Formula  Symmetry  System  Method  Remark  Result
Zn_Mo in a-Mo$_{2}$C  -  mean across local environments, one per site  RPBE on r2SCAN geometries  not checked against measurements; a learned potential made the glass  substitution energy (against bulk Zn and bulk Mo) 0.75 eV
monoclinic HfO$_{2}$  -  hydrogen–oxygen defect pair (H$_{\mathrm{i}}$–O$_{\mathrm{i}}$), net spin moment: 1 μB for charge +2, 0 μB for charge +1, metastable defect configuration for charge +2  HISS  the pair isn't bound at some charges; the carrier changes its orbital on the way; one charge is only metastable; the host also self-traps holes; such barriers missed their lab check, and real ones can be far lower  classical capture barrier from the configuration-coordinate curves (hole capture at charge +1) 0.13 eV
exchange reaction TaH$_{3}$(CH$_{3}$O)$_{2}$(g) + AlH$_{3}$(g) → TaH$_{4}$(CH$_{3}$O)(g) + AlH$_{2}$(CH$_{3}$O)(g)  -  -  PW6B95-D3(BJ)//ωB97X-D3(BJ)  not checked against measurements; the saddle lies below the separated products  activation enthalpy at 298 K (from separated reactants, singlet path) -89.9 kJ/mol
tantalum–mercury neutral-atom pair in isolation  -  most stable electronic state found  scalar-relativistic r2SCAN  -  highest occupied orbital energy (1 Å apart) -4.61 eV; highest occupied orbital energy (1.1 Å apart) -4.82 eV; highest occupied orbital energy (1.2 Å apart) -5.04 eV; highest occupied orbital energy (1.3 Å apart) -4.95 eV; highest occupied orbital energy (1.4 Å apart) -4.62 eV; highest occupied orbital energy (1.5 Å apart) -4.35 eV
Pd$_{2}$Si  P$\bar{6}$2m  vacancy-assisted magnesium migration, substitutional on the Pd site, paired with V_Pd  RPBE on r2SCAN geometries  not checked against measurements  solute-vacancy binding energy (positive if they attract) 0.03 eV
a shorted capacitor of tetragonal (P4mm) KNbO3 (001) between Au(001) electrodes  -  16 cation planes thick, ending in NbO2 below and KO above, fcc Au strained to fit the film, abrupt single-domain model, polarized toward the top interface, at the interface that the polarization points toward  r2SCAN+rVV10  not checked against measurements  distance from the film's outermost cations to the electrode's first plane 2.91 Å; buckling of the electrode's first plane 0.27 Å; Bader charge of the nearer half of the electrode 0.00 e/nm²; mean Bader charge of the film's outermost O -1.13 e; greatest height of the film's O beyond its outermost cations -0.03 Å
surface reaction Ir(CH$_{2}$CHCH$_{2}$)$_{3}$_ads → Ir(CH$_{2}$CHCH$_{2}$)$_{2}$_ads + CH$_{2}$CHCH$_{2}$_ads on Ir(111) with an O precoverage of 5.0 × 10¹⁴ atoms/cm²  -  A = 1.61 nm²  rev-vdW-DF2  this method missed its lab check on clean surfaces' barriers; any barrier to entering the layer is left out; DFT didn't follow the whole path  energy of the transition state relative to the gas-phase reactant -1.15 eV
glassy ZrF$_{4}$  -  reaction Zr(OCH3)3* + F* + Si(CH3)3(OCH3)(g) → Zr(OCH3)4* + SiF(CH3)3(g) at a top Zr atom (originally bonded to 6 F), cell area 1.39 nm²  HSE06-D3(BJ)//r2SCAN+rVV10  not checked against measurements; a state may be metastable; one site of one small amorphous model  reaction energy of the ligand's uptake 0.22 eV
wurtzite AlN  P6$_{3}$mc  carbon–carbon defect pair (C$_{\mathrm{N}}$–C$_{\mathrm{N}}$), charge +4, Cs symmetry, local vibrational mode: the only one, mainly a stretch of C-C  DFT-r2SCAN  -  share of the mode's kinetic energy (on the other of the defect's two C) 0.51; share of the mode's kinetic energy (on one of the defect's two C) 0.49; angle of the motion from the c axis (for the other of the defect's two C) 37 degrees
C  Fd$\bar{3}$m  arsenic–magnesium defect pair (As$_{\mathrm{C}}$–Mg$_{\mathrm{C}}$), charge 0, spin 1/2, about C3v symmetry, nucleus: C with 3 C at 1.52 to 1.53 Å and 1 As at 1.83 Å, 1.83 Å from the atom with the most spin, mean of 3 alike  DFT-HSE06  -  principal ¹³C hyperfine value (smallest in size) 7.38 MHz; principal ¹³C hyperfine value (middle in size) 7.79 MHz; principal ¹³C hyperfine value (largest in size) 15.7 MHz; core-polarization part of the isotropic ¹³C hyperfine coupling -2.07 MHz
CH3 adsorbed on Al-terminated RuAl(100) precovered with 5.6 Cl per nm²  -  1.07 nm² cell  rev-vdW-DF2  the search may have missed a lower arrangement of the layer  shortest bond from adsorbate C to surface Al 1.99 Å; C-H bond length within the adsorbate 1.10 Å
In-Ga-Zn oxide (amorphous, 5:1:6 metal atomic ratio)  -  O atom (bonded to 1 In, 1 Ga and 1 Zn; 2.84 Å from the defect) at an O vacancy with one H 2.7 Å away (charge -1; as H on metal; the missing O was bonded to 1 In, 1 Ga and 1 Zn; the metals nearest to the vacant site are Ga at 1.6 Å, Zn at 1.7 Å, In at 2.3 Å, Zn at 3.2 Å and Zn at 3.7 Å)  DFT-r2SCAN  such values missed their lab check; a learned potential made the glass; it may ionize in a larger cell; metals trap two of the electrons, and in HSE06 such forms are almost never as stable as charge +1  quadrupole coupling C_Q of ¹⁷O -3.72 MHz; field-gradient asymmetry η 0.80